DFT results

When InZr2C MAX phase(10-10) surface (14.4 Å film) is calculated with DFT-r2SCAN, the work function is 3.51 eV.
When the (10-10) surface of TaNb2C3 in P-3m1 (8.2 Å film) is calculated with DFT-PBEsol, the work function is 4.13 eV.
In experiments on NiO (Fm-3m), the work function is 4.87 eV (Richardson constant A = 9.1e-2 A/cm2/K2, thermionic emission). When nickel(II) oxide(001) surface in Fm-3m (6.1 Å film) is calculated with DFT-PBEsol (remark: doubtful), the work function is 4.17 eV.
As measured, Ag (phase not stated) has a work function of 4.43 eV (approximate, surface-state dependent, photoelectric effect). We ran DFT-r2SCAN on silver(0001) surface in R-3m (7.1 Å film) (remark: doubtful) and found that its work function is 4.48 eV.